Calculated properties

Sr$_{3}$Cu$_{4}$Al$_{2}$ (C2/m) by PET-OMat-S (machine-learned potential) -> volume per atom 23.1 Å³/atom
La$_{5}$Ga$_{2}$ (110) surface (Ibam), 14.0 Å thick by MACE-MPA-0 (machine-learned potential) -> surface energy per unit area 0.69 J/m²
Ti$_{3}$SiO$_{8}$ (Cm), Va$_{O}$[0] (site 6 of 8), 36-atom simulation cell by PBEsol -> M$_{tot}$ per cell 2 Bohr magnetons, highest spin magnetic moment among all atomic sites 0.289 Bohr magnetons
stibnite antimony sulfide (Pnma), vanadium replacing antimony (3-fold site), site fraction 1/16 by PBEsol -> M$_{tot}$ per cell 2 Bohr magnetons, highest spin magnetic moment among all atomic sites 2.233 Bohr magnetons
tetragonal CaTaNO2 (I4/mcm) by PBEsol -> harmonic mean of the directional hole effective masses 0.402 m_e, Hill shear modulus 125.8 GPa, Young's modulus (Voigt–Reuss–Hill average) 310.7 GPa, C$_{11}$ 304.4 GPa, C$_{12}$ 124.8 GPa
trigonal silver fulminate (AgNCO) (R-3), Li substituting for Ag, 1 in 6 by r2SCAN -> substitution energy -2.44 eV
CoNi$_{2}$Al$_{2}$, slab model of the (001) surface, thickness: approx. 7 Å, indexing: ordered cell, substitution: Cu for outermost Ni by PBEsol+DMFT -> max. long-lived d moment (PM state) 0.241 Bohr magnetons, largest unscreened (instantaneous) d-shell local moment 1.322 Bohr magnetons, mass enhancement factor 1.358
Ni$_{2}$AgTe$_{3}$ (P$\bar{3}$m1), I$_{Te}$, site fraction 1/18 by PET-OMat-S (machine-learned potential) -> substitution energy 0.22 eV